Computed values

[r²SCAN+rVV10] SnBi (space group I-4m2): resistivity times mean free path along worst axis = 9.37 ×10⁻¹⁶ Ω m²
[r2SCAN] PbPtPuO6 (space group P-31c): theoretical band gap = 1.10 eV
[r²SCAN+rVV10] CsSnAs (space group C2/m, No. 12): formation energy = -0.48 eV per atom
[r2SCAN] PbHf(AsO4)2 (space group C2/m): electrons per atom (filled shells, Pb 6s) = 1.9, band centre from the valence band top (filled shells, Pb 6s) = -4.96 eV, electrons per atom (filled shells, Pb 6p) = 0.7, band centre from the valence band top (filled shells, Pb 6p) = -2.84 eV, electrons per atom (filled shells, Hf 5d) = 1.7, band centre from the valence band top (filled shells, Hf 5d) = -3.74 eV
[r2SCAN] Sr2Zn6Ge3 (space group P-62m): field gradient Vzz (Sr) = -0.24 ×10²¹ V/m², field gradient's asymmetry (Sr) = 0.00, quadrupole coupling size (Sr) = 1.80 MHz, highest NQR line (Sr) = 0.300 MHz, field gradient Vzz (Ge) = -4.61 ×10²¹ V/m², field gradient's asymmetry (Ge) = 0.03
[r2SCAN] ordered TiMnFeGe0.5Si0.5 (space group P-4m2, No. 115): electrons per atom (filled shells, Ge 4s) = 1.4, band centre from the Fermi level (filled shells, Ge 4s) = -10.08 eV, electrons per atom (filled shells, Ge 4p) = 3.5, band centre from the Fermi level (filled shells, Ge 4p) = -4.21 eV, electrons per atom (filled shells, Si 3p) = 3.4, band centre from the Fermi level (filled shells, Si 3p) = -4.25 eV
[r²SCAN shifted to the HSE06 gap] ordered Na0.75Li0.25AgCl2 (space group R-3m, No. 166): onset of direct absorption at 1 per μm = 4.83 eV, theoretical onset above band gap = 0.78 eV, onset of direct absorption at 10 per μm = 5.90 eV, direct absorption at 589 nm = 0.00 per μm, efficiency of an ideal solar cell 0.5 μm thick by direct absorption = 0.0 %
[r²SCAN+rVV10] C22H30O4S2Si2 (space group P-1): bulk modulus = 12 GPa
[r²SCAN+rVV10] PdCr(NH3)4O4 (space group I4_1/amd, No. 141): formation energy = -0.76 eV per atom
[r²SCAN+rVV10] C5H4Br2CuN (space group P21/c): electron density of states mass = 12 m_e, effective density of conduction states at 300 K = 9.9e+20 per cm³, distance to the next conduction band = 0.00 eV, hole mass = 5.3 m_e, hole density of states mass = 5.1 m_e, effective density of valence states at 300 K = 2.9e+20 per cm³
[GW (G₀W₀@r²SCAN)] Li3NbO4 (space group Pmn2_1, No. 31): theoretical band gap = 8.22 eV
[r2SCAN] Rb4RuO5 (space group C2, No. 5): mean Bader basin volume (Rb) = 26.7 Å³, mean Bader basin volume (Ru) = 11.2 Å³, mean Bader basin volume (O) = 17.1 Å³